Computed values

- CH2CHCH2 adsorbed on Al/Co-terminated CoAl(110): rev-vdW-DF2 (remark: this method missed its lab check) formation energy ΔEf with respect to gaseous CH4 and H2 1.96 eV
- amorphous gallium zinc oxide (Ga:Zn = 1:5 in atomic ratio) with interstitial fluorine, site-averaged, EF at the CBM, relative to ½F2: r²SCAN (remark: a learned potential made the glass; not checked against measurements) E^f (q = -1) -3.41 eV
- CH–MoSi2(110) adsorption system (tetragonal substrate, molybdenum/silicon surface termination): rev-vdW-DF2 (remark: this method missed its lab check) formation energy ΔEf with respect to gaseous CH4 and H2 0.30 eV
- atomic H adsorbed on Si-terminated C54-TiSi2(111) precovered with 4.4 CH3CH(CH3)O per nm², surface cell area 1.36 nm²: rev-vdW-DF2 (remark: this method missed its lab check on clean surfaces; the surface itself rearranges; the layer has a lower arrangement that the search missed; the search may have missed a lower arrangement of the layer) E_form (ref. H2(g)) -0.44 eV, E_ads − E_ads(clean surface), positive if weaker -0.18 eV
- interstitial H in amorphous InGaZnO4 of low density (5.53 g/cm³), mean over 6 sites with 1 In + 1 Zn around the site, Fermi level at the conduction band minimum, against ½H2: HSE06 (remark: a learned potential made the glass; not checked against measurements) formation energy in charge state -1 (hydride configurations only for charge -1) 0.79 eV
- CH3C(O)CHC(CH2)O(ads) on CoSi2(111) with Si termination: optB88-vdW//rev-vdW-DF2 (remark: the same calculation in rev-vdW-DF2 missed its lab check) energy of formation from CH4(g), H2O(g) and H2(g) 4.11 eV
- Ru(EtCp) adsorbed on Ru/Si-terminated CsCl-type RuSi(110): RPBE//rev-vdW-DF2 (remark: the same calculation in rev-vdW-DF2 missed its lab check) formation energy (reference species: Ru(s), CH4(g), H2(g)) 8.05 eV
- CCHCH(O)CHCHC(ads) on Ru(10-15): rev-vdW-DF2 (remark: this method missed its lab check) energy of formation from CH4(g), H2O(g) and H2(g) 5.46 eV
- Mo(CH3C(CH2)(CH3)N) adsorbed on Mo(321): RPBE//rev-vdW-DF2 (remark: the same calculation in rev-vdW-DF2 missed its lab check) formation energy ΔEf with respect to solid molybdenum and gaseous CH4, NH3 and H2 3.70 eV
- MoCl2(ads) on Mo3Si(110) with Si termination: r2SCAN+rVV10//rev-vdW-DF2 (remark: the same calculation in rev-vdW-DF2 missed its lab check) formation energy (reference species: Mo(s), HCl(g), H2(g)) -2.13 eV
- atomic Rh adsorbed on Rh(111) precovered with 23.8 B per nm², 1.01 nm² cell: r2SCAN+rVV10//rev-vdW-DF2 (remark: the same calculation in rev-vdW-DF2 missed its lab check on clean surfaces; the surface itself rearranges; the layer rearranges into a lower form than its reference; an adsorbed state may be short-lived; the layer has a lower arrangement that the search missed; the slab's lower magnetic state isn't used) formation energy against Rh(s) -0.28 eV, E_ads − E_ads(clean surface), positive if weaker -1.90 eV
- amorphous indium zinc oxide (In:Zn = 1:3 in atomic ratio) with interstitial fluorine, fluoride site at q = -1, bond lengths F–Zn 2.05 and 2.05 Å, F–In 2.19 Å, EF at the CBM, relative to ½F2: HSE06 (relaxed in HSE06) (remark: a learned potential made the glass; not checked against measurements; one site in one model) E^f (q = -1) -2.56 eV
- Ru(C2H4)F4(ads) on RuAl(100) with Al termination: RPBE//rev-vdW-DF2 (remark: the same calculation in rev-vdW-DF2 missed its lab check) formation energy ΔEf with respect to solid ruthenium and gaseous CH4, HF and H2 -1.84 eV
- Ti(CH3CH(CH3)O)(CH3C(CH3)O) adsorbed on Al-terminated γ-TiAl(110): r2SCAN+rVV10//rev-vdW-DF2 (remark: the same calculation in rev-vdW-DF2 missed its lab check; the energy of spin polarization is rev-vdW-DF2's; the slab's lower magnetic state isn't used) formation energy ΔEf with respect to solid titanium and gaseous CH4, H2O and H2 1.49 eV
- SiH2 adsorbed on Pt(111): r2SCAN+rVV10//rev-vdW-DF2 (remark: the same calculation in rev-vdW-DF2 missed its lab check) formation energy ΔEf with respect to gaseous SiH4 and H2 -2.07 eV
- interstitial H near the interface of Al2O3 on As-terminated In0.5Ga0.5As(001), 1.2 Å into the In0.5Ga0.5As from interface 2, the lower As-terminated (001) face of In0.5Ga0.5As against Al2O3, bonded to 1 As at charge +1, bonded to 1 As at charge -1, Fermi level at the VBM of In0.5Ga0.5As, against H2 molecules: r²SCAN (remark: one site in one model; not checked against measurements) defect formation energy E_f for q = +1 -0.49 eV, defect formation energy E_f for q = 0 1.36 eV